DFT results

| compound | symmetry | system | method | remark | result |
|---|---|---|---|---|---|
| Y₂AuP₂O | C2/m, No. 12 | - | HSE06 hybrid DFT | doubtful: the average over energy may be far from the value at the Fermi level itself, and can even change the other way | density of states within about 0.4 eV of the Fermi level 0.043 states/eV per atom |
| Sc₃Te₄ | Cmmm, No. 65 | - | MS-PBEl | - | density of states within about 0.4 eV of the Fermi level 0.388 states/eV per atom |
| Ti₃Nb₃Ge₂Si | P31m, No. 157 | neutral Ti vacancy defect (Vac_Ti), 27-atom simulation cell | r2SCAN meta-GGA | - | density of states within about 0.4 eV of the Fermi level 0.431 states/eV per atom |
| ruthenium monoboride (RuB) | P6̄m2, No. 187 | substitutional Cd impurity at the Ru site (Cd_Ru), sublattice concentration 1/18 | GGA-PBEsol | - | density of states within about 0.4 eV of the Fermi level 0.359 states/eV per atom |
| Yb₂Ni₁₂P₇ | P6̄, No. 174 | substitutional As impurity at the P site (As_P) (3-fold site), sublattice concentration 1/14 | r2SCAN meta-GGA | doubtful: the average over energy may be far from the value at the Fermi level itself, and can even change the other way | density of states within about 0.4 eV of the Fermi level 1.153 states/eV per atom |
| Y₂Pt₂Bi | P4/mbm, No. 127 | neutral Pt on the Y site (Pt_Y), 30-atom simulation cell | HSE06 hybrid DFT | - | density of states within about 0.4 eV of the Fermi level 0.360 states/eV per atom |
| SrMo₆Se₈ | R3̄, No. 148 | substitutional P impurity at the Se site (P_Se) (3-fold site), sublattice concentration 1/16 | r2SCAN+SOC | - | density of states within about 0.4 eV of the Fermi level 0.390 states/eV per atom |
| FeCoAl₁₂ | Amm2, No. 38 | - | r2SCAN meta-GGA | - | density of states within about 0.4 eV of the Fermi level 0.353 states/eV per atom |
| HfNi6Sn | P4/mmm | Bi substituting for Sn, 1 in 4 | GGA-PBEsol | doubtful: the average over energy may be far from the value at the Fermi level itself, and can even change the other way | density of states within about 0.4 eV of the Fermi level 0.468 states/eV per atom |
| HfPd₄In₃ | I4/mmm, No. 139 | neutral In on the Pd site (In_Pd), 32-atom simulation cell | OFR2 | - | density of states within about 0.4 eV of the Fermi level 0.350 states/eV per atom |
| Sr₂MgIr₄Sb₃ | P4̄m2, No. 115 | substitutional Sn impurity at the Sb site (Sn_Sb) (5-fold site), sublattice concentration 1/12 | r2SCAN+SOC | - | density of states within about 0.4 eV of the Fermi level 0.473 states/eV per atom |
| ZrInSn | Cmcm, No. 63 | - | GAM | - | density of states within about 0.4 eV of the Fermi level 0.491 states/eV per atom |
| L10 CoPt | - | substitutional Ir impurity at the Pt site (Ir_Pt), x_Ir = 6.25% | TM | - | density of states within about 0.4 eV of the Fermi level 1.019 states/eV per atom; spin polarisation near the Fermi level -49.45 %; net spin moment of the cell 36.5 μB; largest spin moment on one atom 1.944 μB |
| Y₄AlSe₂ | P2₁/m, No. 11 | neutral Al vacancy defect (Vac_Al), 28-atom simulation cell | HSE06 hybrid DFT | - | density of states within about 0.4 eV of the Fermi level 0.575 states/eV per atom |
| Mg₅Zn₄Al₄ | P1̄, No. 2 | neutral Mg vacancy defect (Vac_Mg) (4-fold site), 26-atom simulation cell | r2SCAN meta-GGA | - | density of states within about 0.4 eV of the Fermi level 0.356 states/eV per atom |
| BaPtGa₃ | I4mm, No. 107 | neutral Ga vacancy defect (Vac_Ga) (4-fold site), 25-atom simulation cell | MS0 | - | density of states within about 0.4 eV of the Fermi level 0.498 states/eV per atom |
| barium disilicide (BaSi₂) | P6/mmm, No. 191 | substitutional Cs impurity at the Ba site (Cs_Ba), x_Cs = 12.5% | rev-vdW-DF2 | - | density of states within about 0.4 eV of the Fermi level 0.480 states/eV per atom |
| Mo₂P₃ | P6̄m2, No. 187 | substitutional As impurity at the P site (As_P) (6-fold site), sublattice concentration 1/21 | HSE06 hybrid DFT | - | density of states within about 0.4 eV of the Fermi level 0.157 states/eV per atom |
| TiPo | P6₃/mmc, No. 194 | - | HSE06 hybrid DFT | - | density of states within about 0.4 eV of the Fermi level 0.556 states/eV per atom |
| RuCo₂PtAl₄ | R3̄m, No. 166 | neutral Co vacancy defect (Vac_Co), 32-atom simulation cell | GGA-PBEsol | - | density of states within about 0.4 eV of the Fermi level 0.398 states/eV per atom |
| awaruite (Ni₃Fe) | - | substitutional Rh impurity at the Fe site (Rh_Fe), sublattice concentration 1/8 | GGA-PBEsol | - | density of states within about 0.4 eV of the Fermi level 0.984 states/eV per atom; spin polarisation near the Fermi level -53.08 %; net spin moment of the cell 34.74 μB; largest spin moment on one atom 2.909 μB |
| Ba3Sn2BiO9 | P-3m1 | - | DFT-LDA | - | density of states within about 0.4 eV of the Fermi level 0.087 states/eV per atom |
| TiAuAl₂ | P4/mmm, No. 123 | - | r2SCAN+SOC | - | density of states within about 0.4 eV of the Fermi level 0.438 states/eV per atom |
| V₆RhPt | Pm3̄, No. 200 | substitutional Pd impurity at the Rh site (Pd_Rh), sublattice concentration 1/4 | HSE06 hybrid DFT | - | density of states within about 0.4 eV of the Fermi level 0.756 states/eV per atom |
| La₂ScRh₄Ge₃ | C222, No. 21 | substitutional As impurity at the Ge site (As_Ge) (5-fold site), sublattice concentration 1/9 | r2SCAN meta-GGA | - | density of states within about 0.4 eV of the Fermi level 0.578 states/eV per atom |
| A15 V₃Pd | - | substitutional Ru impurity at the Pd site (Ru_Pd), sublattice concentration 1/8 | HSE06 hybrid DFT | - | density of states within about 0.4 eV of the Fermi level 0.811 states/eV per atom |
| Pd₃Sn₂S₂ | I2₁3, No. 199 | neutral Sn on the S site (Sn_S), 28-atom simulation cell | MVS | - | density of states within about 0.4 eV of the Fermi level 0.332 states/eV per atom |
| Ba2Pt4InSn | P-3m1 | neutral Sn-on-Pt antisite (next to 3 Pt and 3 Sn), 32-atom cell | r2SCAN+SOC | - | density of states within about 0.4 eV of the Fermi level 0.416 states/eV per atom |
| Ti₂HfNb₂C₅ | R3m, No. 160 | - | GGA-PBEsol | - | density of states within about 0.4 eV of the Fermi level 0.277 states/eV per atom |
| TiCu2Ga | Fm-3m | Zn substituting for Cu, 1 in 16 | mBEEF | - | density of states within about 0.4 eV of the Fermi level 0.411 states/eV per atom |
| Au₆Ag₂Zn₃ | C2/m, No. 12 | - | SG4 | - | density of states within about 0.4 eV of the Fermi level 0.260 states/eV per atom |
| TiMoMn₄ | F4̄3m, No. 216 | neutral Ti vacancy defect (Vac_Ti), 24-atom simulation cell | HSE06 hybrid DFT | - | density of states within about 0.4 eV of the Fermi level 0.809 states/eV per atom |